First-principles data

When Y4HfN5 [I4/m] is calculated with GAM, the ΔE_f is -1.1 eV atom⁻¹.
We ran PET-MAD-S 1.6 (machine-learned potential) on the (1 1 0) surface of Pd4CuIn [C2/m] (10.4 Å film) and found that its γ_surf is 1.7 J m⁻².
We ran DFT-PBEsol on Cr substituting for Al in AlB2 [P6/mmm] (6.25% Cr) and found that its density of states within about 0.4 eV of the Fermi energy is 0.139 states/eV per atom.
We ran DFT (LDA) on the (1 1 0) surface of MnBiO4 [I41/amd] (5.1 Å film) (remark: doubtful: it includes the strain energy of another functional's geometry) and found that its γ_surf is 0.6 J m⁻².